Simulation summary

r2SCAN+rVV10 predicts that cobalt gallium germanide (Co<sub>2</sub>Ga<sub>2</sub>Ge) in P-3m1 has a ρ of 8.33 g/cm³, a ΔE vs. competing phases of 12 meV per atom, a cohesive energy of 4.19 eV/atom and a DOS(E<sub>F</sub>) of 0.60 per eV per atom. r2SCAN gives Mg2 S4 Se1 Zn3 in I-4m2 a V/N of 21.4 Å³/atom. r2SCAN+U gives Ca8Cr7SbF40 in P-1 a K<sub>0</sub> of 53 GPa. r2SCAN+rVV10 gives a (100)-oriented surface of mercury antimonide (HgSb<sub>2</sub>) in I4<sub>1</sub>22 a specific surface energy of 0.44 J/m2. r2SCAN gives wurtz-stannite Cu<sub>2</sub>CdSiSe<sub>4</sub> a ρ of 5.41 g/cm³, a ΔE vs. competing phases of -3 meV per atom and a cohesive energy of 3.43 eV/atom. r2SCAN gives intermetallic ZrCo<sub>4</sub>Al in F-43m (non-spin-polarized) a ΔE<sub>f</sub> of -0.14 eV/atom. r2SCAN+rVV10 gives C6 N6 O3 in P6<sub>3</sub>/m an E<sub>ST</sub> (hole) of 0.61 eV and an energy of the self-trapped hole level above the valence band maximum of 1.35 eV. HSE06 gives Be1 Cu2 Ge1 Se4 in I-42m a calculated band gap of 0.83 eV. HSE06 predicts that silicon monotelluride in Cmc2<sub>1</sub> has a calculated smallest direct band-gap energy E<sub>g</sub>,dir of 1.05 eV and a calculated fundamental gap including spin–orbit effects of 0.91 eV. Experimentally, SiTe (amorphous) has an optical gap of 1.24 eV (mobility edge to mobility edge transition, pump-probe reflectivity). r2SCAN gives a (111)-oriented surface of intermetallic Ca<sub>5</sub>Sn<sub>2</sub> in Cccm (remark: perhaps lowered by a distortion) a specific surface energy of 0.65 J/m2. r2SCAN+rVV10 predicts that bismuth indium selenide (Bi<sub>2</sub>In<sub>2</sub>Se<sub>5</sub>) in P-3m1 has a ΔE<sub>f</sub> of -0.53 eV/atom. HSE06 predicts that CrVO4-type indium phosphate has a calculated band gap of 4.54 eV. Experiment gives it a band gap of 3.8 eV.